With r2SCAN, we obtain for Sc3RuIr2P3 [Amm2] a density of states within about 0.2 eV of the Fermi energy of 0.457 states/eV per atom.
With PBEsol, we obtain for Ca4Bi2O [No. 139] a cell volume per atom of 25.8 Å³ per atom.